Simulation summary

vdW-DF gives the (110) face of B2 TiCo (space group Pm-3m, no. 221) (4.2 Å thick film) a net moment of 0.00 μB/atom.
DFT-PBE predicts that ScNiSi (space group Pnma) has a density of states within about 0.4 eV of the Fermi level of 0.526 states/eV per atom.
HSE06@PBE gives the (001) face of orthorhombic LiMgN (10.0 Å thick film) an ionization energy of 3.65 eV.
MACE-MPA-0 (machine-learned potential) predicts that monoclinic InGa3PAs2Sb (space group Pm, no. 6) has a shear modulus (Hill average) of 25.66 GPa, a Young's modulus (Hill average) of 66.20 GPa, a highest zone-centre vibration of the computed cell of 310.6 cm⁻¹, an energy of mixing from Ga4PAs2Sb and In4PAs2Sb in the Pm structure of 38.70 meV/atom, a Poisson's ratio (Hill average) of 0.290 and a Vickers hardness (empirical estimate) of 3.875 GPa.